Simulation summary

formula  symmetry  system  functional  result  expt.
InGaScAlO6  #146  +3% uniaxial strain parallel to [0001]  DFT-PBE  a-axis length 5.186 Å; lattice constant c 14.34 Å; mass density 5.258 g/cm3; mean nearest-neighbour distance 1.994 Å; minimum distance from In to its nearest neighbors 2.113 Å; d_max from In to its first coordination shell 2.307 Å  -
titanium monosilicide  #65  -  DFT-PBEsol  a-axis length 3.616 Å; unit cell dimension b 4.128 Å; lattice constant c 3.786 Å; mass density 4.464 g/cm3; mean nearest-neighbour distance 2.618 Å  TiSi (Pnma): density 4.32 g/cm³ (X-ray)
HZO  #59  -  DFT (LDA)  a-axis length 3.547 Å; unit cell dimension b 3.547 Å; lattice constant c 10.19 Å; mass density 8.641 g/cm3; mean nearest-neighbour distance 2.065 Å  -
SRO  #140  -  DFT-PBE  a-axis length 5.562 Å; lattice constant c 8.033 Å; mass density 6.327 g/cm3; mean nearest-neighbour distance 2.115 Å  SrRuO3 (orthorhombic, Pnma): density 6.484 g/cm³
RbLiMgF4  #123  -  DFT-PBEsol  a-axis length 3.897 Å; lattice constant c 6.858 Å; mass density 3.073 g/cm3; mean nearest-neighbour distance 2.114 Å; minimum distance from Li to its nearest neighbors 1.948 Å; d_max from Li to its first coordination shell 1.948 Å  -
Ga2O3  R-3  +1.2% uniaxial strain along [0001]  DFT-PBEsol  a-axis length 5.025 Å; lattice constant c 14.07 Å; mass density 6.070 g/cm3; mean nearest-neighbour distance 1.922 Å; minimum distance from O to its nearest neighbors 1.902 Å; d_max from O to its first coordination shell 2.148 Å  unstrained Ga2O3 (α, R-3c): density 6.46 g/cm³
Ge2Sb2Se2Te3  #8  +2.4% biaxial strain parallel to (001)  DFT-PBEsol  a-axis length 13.38 Å; unit cell dimension b 5.978 Å; lattice constant c 9.399 Å; mass density 5.918 g/cm3; mean nearest-neighbour distance 2.757 Å; strain along the (001) plane normal -1.106 %  -
copper indium diselenide  #160  -  DFT-PBEsol  a-axis length 4.075 Å; lattice constant c 20.00 Å; mass density 5.825 g/cm3; mean nearest-neighbour distance 2.448 Å; minimum distance from Cu to its nearest neighbors 2.386 Å; d_max from Cu to its first coordination shell 2.484 Å  CuInSe2 (I-42d): density 5.75 g/cm³
LaTaN2O  #69  -  DFT (r2SCAN)  a-axis length 7.916 Å; unit cell dimension b 8.032 Å; lattice constant c 8.274 Å; mass density 9.189 g/cm3; mean nearest-neighbour distance 2.148 Å; minimum distance from Ta to its nearest neighbors 2.039 Å  -
Ni4S5F3  Imm2  -  DFT-PBE  a-axis length 6.473 Å; unit cell dimension b 7.283 Å; lattice constant c 8.762 Å; mass density 3.635 g/cm3; mean nearest-neighbour distance 2.061 Å  -
K2ZrMoO6  #123  under 2 GPa pressure  DFT (r2SCAN)  a-axis length 4.025 Å; lattice constant c 8.104 Å; mass density 4.569 g/cm3; mean nearest-neighbour distance 2.129 Å; minimum distance from O to its nearest neighbors 1.848 Å; d_max from O to its first coordination shell 2.013 Å  -
La2NiZnO6  #148  +1.5% uniaxial strain parallel to [0001]  DFT-PBEsol  a-axis length 5.471 Å; lattice constant c 13.21 Å; mass density 7.242 g/cm3; mean nearest-neighbour distance 2.000 Å; minimum distance from Ni to its nearest neighbors 1.879 Å; d_max from Ni to its first coordination shell 1.879 Å  -
In2GaFeTe6  #187  -  DFT-PBEsol  a-axis length 4.431 Å; lattice constant c 17.39 Å; mass density 6.295 g/cm3; mean nearest-neighbour distance 2.718 Å  -
SnTiO2Se  #25  under 5 GPa pressure  DFT-PBEsol  a-axis length 3.855 Å; unit cell dimension b 4.937 Å; lattice constant c 4.033 Å; mass density 6.004 g/cm3; mean nearest-neighbour distance 2.157 Å; minimum distance from Se to its nearest neighbors 2.530 Å  -
IrNi7Si8  #8  under 2 GPa pressure  DFT-PBEsol  a-axis length 10.33 Å; unit cell dimension b 6.644 Å; lattice constant c 5.632 Å; mass density 7.109 g/cm3; mean nearest-neighbour distance 2.280 Å; minimum distance from Si to its nearest neighbors 2.240 Å  -
Ga3AlO6  #8  -1% biaxial strain parallel to (001)  DFT-PBEsol  a-axis length 12.03 Å; unit cell dimension b 2.976 Å; lattice constant c 5.809 Å; mass density 5.463 g/cm3; mean nearest-neighbour distance 1.851 Å; minimum distance from Ga to its nearest neighbors 1.830 Å  -
AgBiOTe  #129  -  DFT-PBEsol  a-axis length 4.065 Å; lattice constant c 9.960 Å; mass density 9.290 g/cm3; mean nearest-neighbour distance 2.615 Å; minimum distance from O to its nearest neighbors 2.364 Å; d_max from O to its first coordination shell 2.364 Å  -
V3Ni3As2  C2  -  DFT-PBE  a-axis length 13.06 Å; unit cell dimension b 4.882 Å; lattice constant c 9.187 Å; conventional-cell β 134.3 degrees  -
Zr2V3Pb4  P63/mcm  -  DFT-PBE  a-axis length 8.612 Å; lattice constant c 6.023 Å  -
ScTaC2  #166  -0.8% biaxial strain parallel to (0001)  DFT-PBEsol  a-axis length 3.144 Å; lattice constant c 15.84 Å; mass density 9.179 g/cm3; mean nearest-neighbour distance 2.224 Å; minimum distance from Ta to its nearest neighbors 2.202 Å; d_max from Ta to its first coordination shell 2.202 Å  -
NdFeC2  #76  -  DFT-PBE  a-axis length 3.805 Å; lattice constant c 14.54 Å  -
PtMo3Te8  #25  +0.75% biaxial strain parallel to (010)  rVV10  a-axis length 3.638 Å; unit cell dimension b 14.04 Å; lattice constant c 6.371 Å; mass density 7.673 g/cm3; mean nearest-neighbour distance 2.770 Å; minimum distance from Mo to its nearest neighbors 2.757 Å  -
HfTaC2  #123  under 15 GPa pressure  DFT-PBE  a-axis length 3.174 Å; lattice constant c 4.468 Å; mass density 14.15 g/cm3; mean nearest-neighbour distance 2.234 Å; minimum distance from Ta to its nearest neighbors 2.234 Å; d_max from Ta to its first coordination shell 2.244 Å  Ta0.5Hf0.5C (alloy, rock salt, Fm-3m) at ambient pressure: density 13.6 g/cm³ (X-ray diffraction)
SnSi2  #156  -  DFT-PBE  a-axis length 4.148 Å; lattice constant c 10.20 Å; mass density 3.824 g/cm3; mean nearest-neighbour distance 2.490 Å  -